Simulation summary

[PET-OMAD-S (machine-learned potential)] AgAu4In2Sn in No. 25, uniaxial strain ε = -1.5% along [100]: strain energy per atom = 0.356 meV/atom, stress along the uniaxial loading direction (positive for tension) = -0.406 GPa
[GGA-PBEsol] Co6PdNi in Pm, -1.5% biaxial strain in the (001) plane (remark: doubtful): strain energy per atom = 8.104 meV/atom
[GGA-PBEsol] AlGaP2 in No. 8, (001)-plane biaxial strain: +1.6%: strain energy per atom = 4.794 meV/atom, average in-plane stress (tensile positive) = 2.397 GPa
[GGA-PBE] HINi in No. 194, uniaxial strain ε = +0.75% along [0001]: strain energy per atom = 0.340 meV/atom, stress along the uniaxial loading direction (positive for tension) = 0.882 GPa
[r²SCAN] BiGe2S5Sb in No. 8, uniaxial strain ε = -1% along [001]: strain energy per atom = 0.503 meV/atom, stress along the uniaxial loading direction (positive for tension) = -0.574 GPa
[rev-vdW-DF2] SiC (silicon carbide) in No. 187, (0001)-plane biaxial strain: +2.4%: strain energy per atom = 31.95 meV/atom, average in-plane stress (tensile positive) = 14.70 GPa
[r²SCAN] Ge3Si2Sn in No. 119, sheared by +3.6% between the [100] and [001] axes (remark: doubtful: it includes the strain energy of another functional's geometry): strain energy per atom = 5.847 meV/atom
[LDA] AlInN2 in No. 156, +2% biaxial (0001) strain at constant perpendicular cell length: strain energy per atom = 11.68 meV/atom, average in-plane stress (tensile positive) = 7.063 GPa
[MACE-MPA-0 (machine-learned potential)] GeN4Si2 in No. 74, sheared by +2.25% between the [010] and [001] axes: strain energy per atom = 4.506 meV/atom, shear stress component = 7.108 GPa
[GGA-PBEsol] Ga4AsSb3 in R3m, +4.5% biaxial strain in the (0001) plane: strain energy per atom = 36.58 meV/atom, average in-plane stress (tensile positive) = 4.546 GPa
[PBE+D3(BJ)] S3Se7Sn5 in No. 8, sheared by +6.75% between the [010] and [100] axes: strain energy per atom = 10.65 meV/atom, shear stress component = 2.044 GPa
[GGA-PBE] PbTe in P63/mmc, -3% biaxial strain in the (0001) plane: strain energy per atom = 10.74 meV/atom, average in-plane stress (tensile positive) = -1.616 GPa
[MACE-MPA-0+D3(BJ) (machine-learned potential)] HfO8Ti2Zr in No. 6, +2% biaxial (001) strain at constant perpendicular cell length: strain energy per atom = 13.72 meV/atom, average in-plane stress (tensile positive) = 8.905 GPa
[SCAN] C2K2Pt in No. 164, sheared by +5.4% between the [11-20] and [1-100] axes: strain energy per atom = 2.485 meV/atom, shear stress component = 0.645 GPa
[GGA-PBE] HfSnO4 in Cmmm, -1.5% uniaxial strain along [010], other dimensions held: strain energy per atom = 4.058 meV/atom, stress along the uniaxial loading direction (positive for tension) = -6.563 GPa
[GGA-PBE] HfO8Zr3 in No. 115, (001)-plane biaxial strain: -1.5%: strain energy per atom = 9.285 meV/atom, average in-plane stress (tensile positive) = -8.432 GPa